DFT results

crystal & space group & functional & refractive index in the long-wavelength limit & electronic dielectric constant & 589 nm refractive index & Δn (long-wavelength limit) & birefringence at 589 nm & absorption threshold for vertical transitions at α = 1 μm⁻¹ [eV] \\
\hline
KYHgSe3 & Cmcm, #63 & r2SCAN+rVV10 shifted to the HSE06 gap & 2.48 & 6.13 & 2.72 & 0.180 & 0.235 & 2.31 \\